Calculated properties

AM05 gives W2Ge [No. 72] a density of states within about 0.4 eV of the Fermi level of 0.669 states/eV per atom.
PBE+U gives AgMnAsO4 [No. 2] a formation energy of -1.58 eV/atom.